Calculated properties

crystal, symmetry, case, method, remark, result
the gas-phase dissociation Te(NMe2)2⁻ → Te(NMe2) + NMe2⁻, -, -, ωB97M-V//ωB97X-D3(BJ), not checked against measurements, dissociation energy at 0 K 1.66 eV
Ni(CH3C(O)CHC(CH2)O) adsorbed on Ni/Si-terminated NiSi(111), -, -, rev-vdW-DF2, this method missed its lab check, "formation energy (against Ni(s), CH4(g), H2O(g) and H2(g)) 3.52 eV"
one Ru atom adsorbed on the Cu(110) slab with an applied equibiaxial tensile strain of 1.5%, -, -, r²SCAN+rVV10, "this method missed its lab check on metal adatoms; the adatom is metastable, as it's lower once it enters or rearranges the surface", adsorption energy from the free atom (negative if bound) -4.442 eV
amorphous SiO2 with 4.1 OH per nm², -, "reaction [CH3O3S]* + MoO2Cl2 → Cl* + [CH3O3S]MoO2Cl at a full inhibitor layer of methanesulfonic acid (bound by MeSO3H + OH* → CH3SO3* + H2O; 3.4 per nm²), less one molecule per cell,, 1.45 nm² cell, gas at 10 Pa", transition-state theory on ωB97M-V//r²SCAN+rVV10, not checked against measurements; one patch of a glass that a learned potential made; the slab has a lower form; with estimated vibrations, "log10 of the net rate per site in s⁻¹, ignoring competing reactions (250 °C) -8.2; log10 of the net rate per site in s⁻¹, ignoring competing reactions (400 °C) -6.6; log10 of the net rate per site in s⁻¹, ignoring competing reactions (550 °C) -5.5"
RhSe2, Pnma, "r2SCAN structure, axes b < c < a", DFT-PBEsol, "it has a gap, or nearly one, in some functional, so may be no metal", "product ρλ of resistivity and mean free path (constant mean free path, along a) 69.1 ×10⁻¹⁶ Ω m²; product ρλ of resistivity and mean free path (constant mean free path, along b) 68.7 ×10⁻¹⁶ Ω m²; product ρλ of resistivity and mean free path (constant mean free path, along c) 65.7 ×10⁻¹⁶ Ω m²; product ρλ of resistivity and mean free path (constant mean free path, from the conductivity's mean over directions) 67.8 ×10⁻¹⁶ Ω m²"
O interstitial defect in a low-density amorphous InGaZnO4 network (5.24 g cm⁻³), -, "at a site where it rests at charge 0 as a peroxide ion, with O bonded to Ga at 1.99 Å, In at 2.21 Å, and O bonded to Zn at 2.07 Å, In at 2.25 Å, Zn at 2.29 Å, Fermi level at the conduction band minimum, against ½O2", DFT-HSE06, "a learned potential made the glass; not checked against measurements, and a related check on crystals missed; a single hole may be bound too weakly; one site in one model; a lower form of another sort isn't counted", formation energy (charge -1) 0.48 eV
*Mo(NH2)F6 + *H → *Mo(NH2)F5 + *HF over Mo/N-terminated β-phase Mo2N(001), -, -, harmonic transition-state theory on rev-vdW-DF2, "this method missed its lab check on barriers; only an estimate, as no saddle converged", "log10 of the forward rate constant in s⁻¹ (200 °C, per site at unit coverages) -6.8; log10 of the forward rate constant in s⁻¹ (300 °C, per site at unit coverages) -3.3; log10 of the forward rate constant in s⁻¹ (400 °C, per site at unit coverages) -0.9; log10 of the backward rate constant in s⁻¹ (300 °C, per site at unit coverages) -0.1"
gaseous Bi(OH)3⁻, -, "doublet, anion of: trihydroxobismuth", ωB97X-D3(BJ), -, Hirshfeld charge on the Bi atom 0.23 e; least positive Hirshfeld charge on one hydroxo ligand -0.47 e; most positive Hirshfeld charge on one hydroxo ligand -0.34 e; Hirshfeld spin population on the Bi atom 0.83; lowest Hirshfeld spin population on one hydroxo ligand 0.04; highest Hirshfeld spin population on one hydroxo ligand 0.07
an adlayer of (CH3)3CN on Si-terminated hexagonal MoSi2(10-11), -, 1.78 nm² cell, rev-vdW-DF2, the surface itself rearranges, work function (5.6 per nm²) 2.29 eV; mean Bader charge per adsorbate (5.6 per nm²) -1.53 e
polar o-HfO2 with 6.25% of the cations replaced by Er and 1.56% of the O sites left vacant as compensation, -, "stress-free, one quasi-random Hf30Er2O63 cell, uniform polarization reversal with the polar and spacer layers swapping roles", r²SCAN+rVV10, -, mean travel of the anions relative to the cations 0.543 Å; effective charge of an anion over its travel -1.94 e
gaseous ZnEt2(NH2Me), -, -, PBE0-D3(BJ), -, dipole moment 3.30 D; HOMO energy -5.93 eV; calculated HOMO-LUMO gap 5.46 eV; zero-point energy 512.2 kJ/mol; standard entropy at 298 K 455 J/(mol K); harmonic wavenumber of the strongest infrared band 3008 cm-1
one tin atom substituting for nickel in the uppermost plane of the nickel-terminated (100) face of delta-Ni2Si, -, axes b < a < c, rev-vdW-DF2, this method missed its lab check on pure metals; the clean slab may be magnetic, "substitution energy (Sn taken from solid α-Sn, Ni returned to ferromagnetic solid Ni) -0.57 eV"
"Mo(110), with half a layer of O in threefold hollows (2×1)", -, "reaction WF6 → WF5* + F* (dissociative adsorption), 1.12 nm² cell", RPBE//r²SCAN+rVV10, not checked against measurements, "adsorption energy before reaction (negative if bound) 0.94 eV; reaction energy (from the separated reactants to the product, at the best site found) 0.68 eV"
hydroxylated monoclinic ZrO2 (-111) facet with 4.5 μ-OH groups per nm², -, "surface O atom (bonded to 2 H and Zr; donating an H bond to F; 0.9 Å above the adsorbate-free surface's top heavy atom) beside reacted HF (split into F (on Zr) and H (on O)), coverage 0.75 per nm²", HSE06 ΔSCF on r²SCAN+rVV10 geometries, "its lab check passed, but had no case like this; other products may be lower", "core-level O 1s binding energy (from the vacuum level of the adsorbate-free surface, calibrated to one measured line) 538.37 eV; core-level O 1s binding-energy shift (relative to the substrate's own line) 3.74 eV"
"hydroxylated monoclinic HfO2(-111), with 2.3 terminal OH and 2.3 bridging OH per nm²", -, "C atom (in C9H17HfN2; bonded to 3 H and N; one of 4 alike) of the adsorbed product of the step O-H* + HfCp(NMe2)3 → O-Hf(C5H5)(NMe2)2* + HNMe2, coverage 0.76 per nm²", r²SCAN ΔSCF on r²SCAN+rVV10 geometries, not checked against measurements; the product may have lower forms, core-level C 1s binding-energy shift (relative to C bonded to 3 H and N in gaseous HfCp(NMe2)3) -0.52 eV; initial-state part of the C 1s shift (relative to C bonded to 3 H and N in gaseous HfCp(NMe2)3) 0.59 eV; final-state (screening) part of the C 1s shift (relative to C bonded to 3 H and N in gaseous HfCp(NMe2)3) -1.11 eV
polar orthorhombic (Pca21) Hf0.5Zr0.5O2 with Ge on 6.25% of the cation sites and Ti on 6.25% of the cation sites, -, "stress-free, one quasi-random Hf14Zr14Ge2Ti2O64 cell, single domain, axis 1 the long one and 3 along the polarization as counted from fluorite", DFT (LDA), "not checked against measurements; uncertain, as one strain is very soft; functionals disagree widely", piezoelectric constant d33 -3.4 pm/V
gaseous dimanganese decacarbonyl (Mn2(CO)10), -, "O atom (bonded to C; one of 10 alike), isolated molecule", HSE06 ΔSCF on r²SCAN+rVV10 geometries, "its lab check passed, but lacked some of these elements", "core-level O 1s binding energy (from the vacuum level, calibrated to one measured line) 539.83 eV; core-level O 1s binding-energy shift (relative to O bonded to 2 H in gaseous H2O) -0.07 eV"
Co adatom on Co(0001), -, -, transition-state theory on RPBE, "the same calculation in r2SCAN+rVV10 missed its lab check on barriers; only a scale, as the barrier is under 3 kT", rate per path of hopping in the easiest direction (250 °C) 1.5e+11 s⁻¹; rate per path of hopping in the easiest direction (400 °C) 2.8e+11 s⁻¹
dissociation of gaseous GeCl3(NCO) into GeCl3 and NCO, -, -, PBE0-D3(BJ)//ωB97X-D3(BJ), not checked against measurements, bond dissociation energy at 0 K 3.80 eV
oxygen vacancy in amorphous In–Ga–Zn–O (In:Ga:Zn = 4:2:3), -, 168-atom sample no. 4, DD-PBE0, a learned potential made the glass; not checked against measurements, long-range migration barrier from the deepest site (charge +2) 1.32 eV
Si-H oxidation in Si(GeH3)2(SiH3)-H (SiGe model cluster) by CH3COOOH(aq), -, "3 further explicit waters, etchant at 1 mol/L, one-step oxidation", ωB97M-V/SMD//B3LYP-D4, this method missed its lab check, Gibbs energy of the reactant complex relative to the separated reactants (25 °C) 22.0 kJ/mol; Gibbs energy of the product complex relative to the separated reactants (25 °C) -381.3 kJ/mol
dissociative electron capture by gaseous HN3 to give NNN + H⁻, -, parent molecule: hydrazoic acid, ωB97M-V//ωB97X-D3(BJ), not checked against measurements, thermochemical threshold energy at 0 K 3.01 eV
Sc4C3, I-43d, -, rev-vdW-DF2, -, volume 13 Å³ per atom
a Si dangling bond (backed by three O) with added F near the interface of SiO2 on Si(001) (model 4), -, 3.3 Å into the amorphous SiO2 from interface 1, DFT-HSE06, one site in one model; shallow levels aren't counted; a lower structure may be missing, stable charge across the gap of Si 0.00 e